Computed values

With RPBE on r2SCAN+rVV10 geometries, we obtain for single Sb atom on suspended single-layer 1T-PtSe2 with one V_Se in the top face (remark: the same calculation in r2SCAN+rVV10 missed its lab check; may not be converged) an E_b at the lowest-energy site, relative to the free atom (positive = bound) of 2.76 eV, an energy at the penetration transition state, referenced to the free atom of 0.04 eV, an energy of the lowest-energy site referenced to the adatom on the pristine sheet of -2.34 eV and a relative energy of the pass-through transition state (zero: adatom on pristine sheet) of 0.46 eV.